Computed values

formula & case & functional & remark & ¹¹⁵In isotropic hyperfine constant [MHz] & b(¹¹⁵In) (A∥ = a + 2b) [MHz] \\
\hline
cubic indium(III) oxide & Ir-for-In substitution, charge +1, spin 1/2, on the In site with 6 O at a mean 2.18 Å, about Ci symmetry, nucleus: In with 6 O at 2.11 to 2.29 Å, 3.35 Å from the atom with the most spin, mean of 2 alike & HSE06 hybrid DFT & the isotropic part lacks core polarization & 151 & 7.20 \\